{"compound": "Cu16PdIn8Al8S31", "space_group": "P1", "method": "r2SCANh", "calculated bandgap energy [eV]": 2.10}
{"compound": "WIr8Hg", "space_group": "I4/mmm", "method": "r2SCAN meta-GGA", "calculated bandgap energy [eV]": 0.00}
{"compound": "Co6GeSi", "space_group": "Pmmn", "method": "r2SCAN meta-GGA", "calculated bandgap energy [eV]": 0.00}
{"compound": "Ca2IrSi3", "space_group": "P6/mmm", "method": "r2SCAN meta-GGA", "calculated bandgap energy [eV]": 0.00}
{"compound": "BiSnTe3", "space_group": "R3m", "method": "r2SCAN+rVV10", "calculated bandgap energy [eV]": 0.00}
{"compound": "Ba4CrGeS8", "space_group": "Pmc21", "method": "HSE06 hybrid DFT", "calculated bandgap energy [eV]": 1.97}
{"compound": "ordered In0.5Ga0.5S", "space_group": "R3m", "method": "HSE06 hybrid DFT", "calculated bandgap energy [eV]": 1.94}
{"compound": "LuSiBO5", "space_group": "P21/c", "method": "HSE06 hybrid DFT", "calculated bandgap energy [eV]": 7.26}
{"compound": "Na2MgSi", "space_group": "P63/mmc", "method": "HSE06 hybrid DFT", "calculated bandgap energy [eV]": 0.38}
{"compound": "Sr2Sb2O7", "space_group": "Fd-3m", "method": "HSE06 hybrid DFT", "calculated bandgap energy [eV]": 0.00, "experiment": "Sr2Sb2O7 (weberite, Imma): band gap 4.0 eV"}
{"compound": "bixbyite alumina", "method": "GW (G0W0@r2SCAN)", "calculated bandgap energy [eV]": 8.84, "experiment": "Al2O3 (phase not stated): band gap 8.8 eV"}
{"compound": "barium stannate", "space_group": "P63/mmc", "method": "HSE06 hybrid DFT", "calculated bandgap energy [eV]": 3.61, "experiment": "BaSnO3 (perovskite, Pm-3m): band gap 3.1 eV"}